First-principles data

According to DFT-LDA, N_i[0] in MgZrGa2 (P4/mmm, #123) (supercell of 32 atoms) has a density of states within about 0.4 eV of the Fermi level of 0.348 states/eV per atom.